First-principles data

NaScIn2Cl6 [R3] / optB88-vdW (remark: doubtful) / hole effective mass (harmonic mean over directions): 1.032 m₀
As1 Br5 I1 In1 Na2 [P1] / mBEEF / hole effective mass (harmonic mean over directions): 0.362 m₀
LaAlIn2O6 [R-3] / TM (remark: doubtful) / hole effective mass (harmonic mean over directions): 1.924 m₀
Hf4Au4InGa3 [P-43m] / DFT (LDA) / hole effective mass (harmonic mean over directions): 0.533 m₀
Fe4 Nb3 Sb4 V1 [P-43m] / DFT-r2SCAN / hole effective mass (harmonic mean over directions): 0.955 m₀ / ω<sub>max</sub>(Γ) of the simulation cell: 334.7 cm⁻¹ / mixing energy relative to NbFeSb and VFeSb in the F-43m structure: 10.22 meV/atom
Al1 As5 In5 Sb1 [P1] / DFT-HSE06 / hole effective mass (harmonic mean over directions): 0.114 m₀ / ω<sub>max</sub>(Γ) of the simulation cell: 317.4 cm⁻¹ / mixing energy relative to In<sub>6</sub>SbAs<sub>5</sub> and Al<sub>6</sub>SbAs<sub>5</sub> in the Cm structure: 6.560 meV/atom
Mg2 N2 O1 S1 Sc2 [I4/mmm] / HISS / hole effective mass (harmonic mean over directions): 0.400 m₀ / Voigt–Reuss–Hill shear modulus: 118.8 GPa / Young's modulus E in the Hill approximation: 286.9 GPa / ω<sub>max</sub>(Γ) of the simulation cell: 580.2 cm⁻¹ / Poisson's ratio (Hill): 0.207 / longitudinal wave velocity of the polycrystalline aggregate: 9.383 km s⁻¹
Lu1 O6 P1 Sr2 [Fm-3m] / DFT-r2SCAN (remark: doubtful) / hole effective mass (harmonic mean over directions): 1.567 m₀